| Formula | System | Theory | Remark | Calculated Eg(strained) − Eg(unstrained) for the dopant-induced lattice strain alone [eV] |
|---|---|---|---|---|
| silicon (space group Fd-3m) substitutionally doped with selenium to 7.7×10²⁰ atoms/cm³ (1.56 atomic percent) | neutral dopants on a regular lattice, r2SCAN cell of the dopant-free crystal | DFT-r2SCAN | not checked against measurements | 0.005 |
| GaAs (F-43m) with Hg on 6.25% of the Ga sites (1.4×10²¹ cm⁻³) | periodic array of neutral dopants, at the undoped r2SCAN lattice | DFT-r2SCAN | not checked against measurements | -0.104 |